Calculated properties

Formula	Space group	Case	Method	Remark	Formation energy [eV]
cesium potassium zinc antimonide Cs₂K₂ZnSb₂	R3̄m, no. 166	neutral Zn-site vacancy, 28-atom cell, from the pure elements	vdW-DF-C09	doubtful: it includes the strain energy of another functional's geometry	0.67
yttrium hafnium cobalt arsenide YHfCoAs₂	P6₃mc, no. 186	neutral As-site vacancy (3-fold site), 30-atom cell, from the pure elements	PET-OMat-S+D3(BJ) (machine-learned potential)	-	4.48
strontium rhodium cobalt silicide Sr₂RhCoSi₂	P4̄m2, no. 115	neutral Sr-site vacancy, 24-atom cell, from the pure elements	r²SCAN+rVV10	-	2.75
β-InSe	-	neutral Li at an interstitial site, 32-atom cell, Se-rich	rev-vdW-DF2	doubtful	-0.90